DFT results

HSE06 hybrid DFT gives rhombohedral rubidium metaborate (RbBO2) in R-3c a computed direct gap Eg^dir of 5.73 eV.
r2SCAN meta-GGA gives hexagonal Sr5V3O13 in P6_3/m a net spin moment of 0.00 Bohr magnetons per atom.
the study of adsorption in HSE06+D4 (starting from r2SCAN's structures) gives the (001) face of monoclinic magnesium dimolybdate (MgMo2O7) in P2_1/c a ΔE_ads(OH) at the HSE06-D4 level of 2.45 eV.
r2SCAN meta-GGA gives MoCrAl2B2 in Amm2 a K0 of 214 GPa.
r2SCAN+rVV10 gives orthorhombic IrW7Se16 in Amm2 a ΔHf of -0.49 eV atom⁻¹.
DFT-LDA gives a (0001)-oriented hexagonal TaRu5 surface in P-62m a γ_surf of 2.87 J/m^2.
r2SCAN meta-GGA predicts that triclinic Bi3VO7 in P-1 has a ΔHf of -1.77 eV atom⁻¹.
harmonic phonons (r2SCAN+U+rVV10, with PBEsol+U's Born charges) predicts that trigonal Mg4NiO4(OH)2 in P-3m1 has a softest zone-centre optic mode frequency (r²SCAN+U, negative when imaginary) of 80 cm⁻¹, a r2SCAN+U maximum zone-center phonon frequency without the nonanalytic correction of 3882 cm⁻¹, a minimum phonon frequency over cell-doubling q-points calculated with r2SCAN+U (negative values indicate imaginary modes) of -164 cm⁻¹, a frequency of the most unstable phonon mode from r²SCAN+U (negative, or 0 if all modes are stable) of -164 cm⁻¹ and a maximum phonon frequency ω_max calculated with r²SCAN+U of 3889 cm⁻¹.